Mg₅S₃Se₃Zn (#146) by DFT (r2SCAN) => cell volume per atom 24 A^3/atom